crystal, symmetry, system, functional, result
(1 0 0) In₂GaTe₂Se surface, "I4mm, no. 107", 6.3 Å thick film, HSE, electronic DOS in a window of about ±0.2 eV centered on the Fermi energy 0.218 states/eV per atom
Pd-Au-Cu-Sn compound Pd₂AuCuSn₄, "P3̄m1, no. 164", -, GGA-PBEsol, E_form -0.35 eV/atom
hR24-WB3, R-3m, "(10-10) surface, 7.5 Å film", HSE, electron work function 5.58 eV
Ag₄Pd₂InSb (silver palladium indium antimonide), "Immm, no. 71", -, optB86b-vdW, electronic DOS in a window of about ±0.4 eV centered on the Fermi energy 0.373 states/eV per atom